DFT results

* TiBrCl (100) surface in P4/nmm, no. 129, film 9.2 angstroms in thickness: DFT-PBEsol largest spin moment on one atom 2.136 μB